First-principles data

The ligand transfer F* + SiCl4 → Cl* + SiFCl3, which hands Cl to a top Ga atom (originally bonded to 5 F) on non-crystalline GaF$_3$ (1.39 nm² supercell) was studied in r2SCAN+rVV10 (remark: one site of one small amorphous model), where its Bader atomic charge of the reacting fluorine atom in the transition-state structure equals -0.77 e, its Bader atomic charge of the reacting gallium atom in the transition-state structure equals 2.15 e, its Bader atomic charge of the reacting silicon atom in the transition-state structure equals 3.02 e and its Bader atomic charge of the reacting chlorine atom in the transition-state structure equals -0.65 e.